O-deficient site (V_O) with added N close to the a-HfO$_2$/a-InGaZn$_4$O$_7$ interface, 6.7 Å into the a-InGaZn$_4$O$_7$ from interface 1 by TASK (remark: one site in one model; a metastable level in HSE06; the glass itself may hold the carrier; includes a wider rearrangement of the stack; the same calculation in HSE06 missed its lab check) => thermodynamic transition level ε(+1/0) relative to the valence band maximum of amorphous InGaZn$_4$O$_7$ 0.77 eV